Simulation summary

CrRh2Te4 [C2/m], (110)-oriented surface, 7.5 Å film / HSE06 / computed E_gap 0.00 eV
KSrBi, (10-10) film, about 10 Å thick, with P for the outermost Bi / optPBE-vdW / computed E_gap 0.00 eV
ZnAlPS, (11-20) slab, about 13 Å thick (on the ordered crystal's own axes) / LDA / computed E_gap 1.70 eV
MnP-type iridium monosilicide, (110)-oriented surface, 7.0 Å film / SOGGA / computed E_gap 0.00 eV